First-principles data

Experiment gives KCl (Fm-3m) an electronic permittivity of 2.13 (NaCl structure, square of refractive index). Calculations on rock-salt potassium chloride with revPBE+D3 yield an ion-clamped dielectric constant of 2.27.
As measured, Mg(OH)2 (P-3m1) has an electronic permittivity of 2.5 (brucite, single crystal, along c, square of measured refractive index). With HSE06, we obtain for brucite (magnesium hydroxide) an ion-clamped dielectric constant of 2.41.
As measured, BP (F-43m) has an electronic permittivity of 8.2 (zinc-blende). Calculations on zinc-blende boron phosphide [F-43m, no. 216] with revPBE+D3 yield an ion-clamped dielectric constant of 9.14.
With RPBE, we obtain for Ca4PrO(BO3)3 [Cm] an ion-clamped dielectric constant of 3.15.